- BaAuSn3 (I4mm, #107): r2SCAN, with independent particles imaginary part of the film's refractive index at 365 nm 3.22, real part of the film's complex refractive index at 365 nm 1.95
- Sc5Ir3 (P63/mcm, #193): DFT (r2SCAN) K_0 115 GPa
- CaLaCrTiO6 (Pc, #7): DFT (r2SCAN) atomic volume 11 A^3/atom
- Rb2Cu9CdV6O26 (Pm, #6): r2SCAN+U ΔE_f -1.7 eV per atom
- Ba3SrCa2W2O12 (P1, #1): r2SCAN+rVV10 atomic volume 14 A^3/atom
- TaV3 (Fm-3m): DFT (PBEsol) ΔE_f 0.0 eV per atom
- strontium gallate (SrGa2O4) (P63, #173), (10-10)-oriented surface: DFT (r2SCAN) surface energy γ 1.3 J/m^2
- RbAlTe2 (I4/mcm, #140): r2SCAN+rVV10 theoretical density 4.53 g/cm3, E_coh 3.36 eV per atom
- TiMoAl6 (P4/mmm, #123): DFT (r2SCAN) shear modulus of elasticity 106 GPa, E 251 GPa
- Sc6As5Te (C2/m, #12): r2SCAN, with independent particles imaginary part of the film's refractive index at 365 nm 2.09, real part of the film's complex refractive index at 365 nm 2.97
- Ga3SiO6 (R-3): DFT (r2SCAN) theoretical density 5.50 g/cm3, energy above the convex hull of competing phases 332 meV per atom, E_coh 5.00 eV per atom, density of states at the Fermi level 0.14 per eV per atom
- Sr3Ru2O7 (I4/mmm): DFT (r2SCAN) ΔE_f -2.2 eV per atom